Compound; Case; Theory; Remark; Smallest-magnitude ¹¹⁹Sn A-tensor principal component [MHz]; A(¹¹⁹Sn) principal value (middle in magnitude) [MHz]; Largest-magnitude ¹¹⁹Sn A-tensor principal component [MHz]
rutile tin dioxide; Al atom occupying a Sn lattice site, charge 0, spin 1/2, about C2v symmetry, nucleus: Sn with 6 O at 2.06 to 2.11 Å, 4.8 Å from the atom with the most spin; HSE06; the isotropic part lacks core polarization; 9.88; 9.91; 11.1